Calculated properties

crystal	space group	system	theory	remark	result
α-diplatinum silicide	-	neutral Pt vacancy (VPt), 24-atom cell	PBE	-	electronic DOS in a window of about ±0.4 eV centered on the Fermi energy 0.310 states/eV per atom
FeNiSi4	R-3m	-	r2SCAN	-	electronic DOS in a window of about ±0.4 eV centered on the Fermi energy 0.397 states/eV per atom
IrO2	Pa-3	Nb substituting for Ir, 1 in 8	PBEsol	-	electronic DOS in a window of about ±0.4 eV centered on the Fermi energy 0.484 states/eV per atom
AgAl	Pm	Si substituting for Al (site 2 of 4), 1 in 16	PBEsol	-	electronic DOS in a window of about ±0.4 eV centered on the Fermi energy 0.312 states/eV per atom
orthorhombic AsGaInN	Pmc21, orthorhombic	-	RPBE	-	electronic DOS in a window of about ±0.4 eV centered on the Fermi energy 0.171 states/eV per atom
triclinic Pb4Sb	P-1, triclinic	substitutional In impurity at the Pb site (InPb) (next to 10 Pb and 2 Sb), 1 in 28	PBE	doubtful: the cells may differ in a second way, such as a distortion that only some of them made, so their differences needn't come from the stated change	electronic DOS in a window of about ±0.4 eV centered on the Fermi energy 0.553 states/eV per atom
rhombohedral bismuth	-	substitutional Sn dopant (SnBi), 12.5% Sn	PBE	-	electronic DOS in a window of about ±0.4 eV centered on the Fermi energy 0.400 states/eV per atom
Mg6HgSn	P4/mmm	Zn substituting for Sn, 1 in 4	PBE	-	electronic DOS in a window of about ±0.4 eV centered on the Fermi energy 0.397 states/eV per atom
cubic Ge3V	Pm-3n, cubic	-	PBEsol	-	electronic DOS in a window of about ±0.4 eV centered on the Fermi energy 0.644 states/eV per atom; spin polarization near E_F -19.43 %; largest single-site spin moment (m_max) 1.387 μB
trigonal NbS3SeW	P3m1, trigonal	-	r²SCAN+D3(BJ)	doubtful	electronic DOS in a window of about ±0.4 eV centered on the Fermi energy 0.373 states/eV per atom
trigonal As2GaIn2Sb	P3m1, trigonal	neutral In vacancy (VIn) (next to 4 As), 24-atom cell	PBE	-	electronic DOS in a window of about ±0.4 eV centered on the Fermi energy 0.360 states/eV per atom
orthorhombic AuTh	Cmcm, orthorhombic	neutral Au self-interstitial (Au_i), 24-atom cell	LDA	-	electronic DOS in a window of about ±0.4 eV centered on the Fermi energy 0.948 states/eV per atom
AlB2-type zirconium diboride	P6/mmm, hexagonal	substitutional Hf impurity at the Zr site (HfZr), 1 in 8	PBE	-	electronic DOS in a window of about ±0.4 eV centered on the Fermi energy 0.095 states/eV per atom
tetragonal Ga4Ti2Zr	I4/mmm, tetragonal	-	r2SCAN	-	electronic DOS in a window of about ±0.4 eV centered on the Fermi energy 0.612 states/eV per atom
tetragonal HfNbO6Sr2	P4/mmm, tetragonal	-	r2SCAN	-	electronic DOS in a window of about ±0.4 eV centered on the Fermi energy 0.203 states/eV per atom
HfZrCO	R3m	N substituting for O, 1 in 7	PBE	-	electronic DOS in a window of about ±0.4 eV centered on the Fermi energy 0.278 states/eV per atom